Q: What does PBEsol ΔSCF on r2SCAN+rVV10 geometries give for a Zr atom (bonded to 4 Br, and to 2 O of the surface) of intact adsorbed ZrBr4 on α-cristobalite SiO2(101) with 4.9 single silanols per nm² (coverage 0.61 per nm²) (remark: not checked against measurements; less sure for a transition metal in a compound)?
A: The shift in Zr 3d5/2 core ionisation energy relative to zirconium attached to 4 Br in ZrBr4 gas is -0.57 eV.

Q: What does PBEsol ΔSCF on r2SCAN+rVV10 geometries give for a surface Zr atom (bonded to 8 O; 1.9 Å below the adsorbate-free surface's top heavy atom) beside reacted SiH2Cl2 (split into SiH2 (on O) and 2 × Cl (on Zr)) on hydroxylated monoclinic ZrO2(-111), with 4.5 bridging OH per nm² (coverage 0.75 per nm²) (remark: its lab check passed, but had no case like this; other products may be lower; less sure for a transition metal in a compound)?
A: The zirconium 3d5/2 core-electron binding energy shift (ΔCEBE) from the same level in the substrate is 0.08 eV.